First-principles data

HSE run on Cu4ZrSe4 in P-43m finished: total magnetic moment per atom = 0.00 μB per atom
Boltzmann equation in r2SCAN+U run on CuPtO2 in I-4m2, temperature: 300, grain: 50 (remark: without scattering by spins) finished: average κ_lat (r2SCAN+U, 300 K, grain size 50 nm) = 5.8 W/m-K
r²SCAN run on OsIrAlSi3 (osmium iridium aluminum silicide) in Aea2, #41, (112) face (remark: may be polar) finished: E_surf = 2.01 J/m2
r²SCAN run on CsTaWO6 (cesium tantalum tungsten oxide) in Ima2, #46 finished: formation enthalpy = -2.73 eV per atom